formula; symmetry; case; functional; remark; mean density of states in a window of roughly ±0.4 eV centred on E_F [states/eV per atom]; E_strain [meV/atom]; stress along the uniaxial loading direction (positive for tension) [GPa]
Zr3Mo4CrN8; P3m1; +1.6% uniaxial strain along [0001]; DFT (PBEsol); doubtful; 0.488; 4.745; 9.143